Calculated properties

At the r2SCAN + spin-orbit coupling level, MnFeNi₁₄ in P4/mmm shows a magnetocrystalline anisotropy constant of -0.12 MJ/m³ and an E_MCA of -0.0079 meV per magnetic atom. According to r2SCAN + spin-orbit coupling, V₂Pd₂Pt in Cmmm has a magnetocrystalline anisotropy constant of 0.074 MJ/m³ and an E_MCA of 0.017 meV per magnetic atom. According to r2SCAN + spin-orbit coupling, LaCoZn₂Ga in P4/mmm has a magnetocrystalline anisotropy constant of -0.050 MJ/m³ and an E_MCA of -0.030 meV per magnetic atom. According to r2SCAN + spin-orbit coupling, HfTa₄Fe₅ in P4/mmm has a magnetocrystalline anisotropy constant of 2.08 MJ/m³, an E_MCA of 0.38 meV per magnetic atom, an anisotropy field of 16 T, a magnetic hardness parameter κ of 4.87 and a BH_max limit of 22 kJ/m³. According to r2SCAN + spin-orbit coupling, Fe₃Co₂Rh₂ in R3̄m has a magnetocrystalline anisotropy constant of -0.25 MJ/m³ and an E_MCA of -0.027 meV per magnetic atom. According to r2SCAN + spin-orbit coupling, Cr3RhAs4 in P2/m has a magnetocrystalline anisotropy constant of 0.10 MJ/m³, an E_MCA of 0.028 meV per magnetic atom, an anisotropy field of 0.85 T, a magnetic hardness parameter κ of 1.18 and a BH_max limit of 18 kJ/m³. According to r2SCAN + spin-orbit coupling, Ni₅Al in C2/m has a magnetocrystalline anisotropy constant of 0.41 MJ/m³, an E_MCA of 0.033 meV per magnetic atom, an anisotropy field of 2.5 T, a magnetic hardness parameter κ of 1.76 and a BH_max limit of 33 kJ/m³. At the r2SCAN + spin-orbit coupling level, ScMnB₄ in Pbam shows a magnetocrystalline anisotropy constant of 0.14 MJ/m³ and an E_MCA of 0.045 meV per magnetic atom. According to r2SCAN + spin-orbit coupling, SrTiIrO₆ in P312 has a magnetocrystalline anisotropy constant of 5.95 MJ/m³ and an E_MCA of 4.6 meV per magnetic atom. According to r2SCAN + spin-orbit coupling, YFe₂GeSi in I4mm has a magnetocrystalline anisotropy constant of -0.62 MJ/m³ and an E_MCA of -0.16 meV per magnetic atom. At the r2SCAN + spin-orbit coupling level, Mn6Ge2CN in P-4m2 shows a magnetocrystalline anisotropy constant of 0.14 MJ/m³ and an E_MCA of 0.019 meV per magnetic atom. According to r2SCAN + spin-orbit coupling, V₄C₂SbAs in P6̄m2 has a magnetocrystalline anisotropy constant of 0.43 MJ/m³ and an E_MCA of 0.14 meV per magnetic atom. At the r2SCAN + spin-orbit coupling level, TiNbCo₂ in P4/mmm shows a magnetocrystalline anisotropy constant of -0.058 MJ/m³ and an E_MCA of -0.010 meV per magnetic atom. According to r2SCAN + spin-orbit coupling, CoNi3As2 in Ibam has a magnetocrystalline anisotropy constant of 0.071 MJ/m³ and an E_MCA of 0.033 meV per magnetic atom. According to r2SCAN + spin-orbit coupling, Sc₂CrAl₃ in R3̄m has a magnetocrystalline anisotropy constant of 0.026 MJ/m³ and an E_MCA of 0.017 meV per magnetic atom. At the r2SCAN + spin-orbit coupling level, TaNbMnB4 in Imm2 shows a magnetocrystalline anisotropy constant of 0.024 MJ/m³ and an E_MCA of 0.010 meV per magnetic atom.